With the study of doping limits (r2SCAN+rVV10, against HSE06's band edges), we obtain for InNbO₃ [R3̄, #148] a p-type Fermi level limit above E_v of -0.36 eV.